Simulation summary

Task: estimate the r2SCAN result for the (111̄) surface of TbCuTeS in P2₁/c.
Answer: surface energy 0.5 J/m²

Q: What does r2SCAN give for the (011̄3) surface of RbSc₃Th₂Se₆ in P3̄m1?
A: The surface energy is 0.6 J/m².

Q: What does r2SCAN give for the (100) surface of CoFeN₂ in P4̄m2?
A: The surface energy is 1.4 J/m².

Task: estimate the r2SCAN result for the (110) surface of cadmium pyroniobate in Ima2.
Answer: surface energy 1.1 J/m²

Q: What does r2SCAN give for the (202̄1) surface of Sc₃AlN₂ in P6₃/mmc?
A: The surface energy is 1.5 J/m².

Task: estimate the r2SCAN result for the (110) surface of Ti₄N₅ in P1̄.
Answer: surface energy 1.2 J/m²

Task: estimate the r2SCAN+rVV10 result for the (210) surface of Ti₅Os₈Sn₃ in Pm3̄m (remark: may be polar).
Answer: surface energy 3.1 J/m²

Task: estimate the r2SCAN result for the (201) surface of LiBa24Sb6I29 in Cm.
Answer: surface energy 0.1 J/m²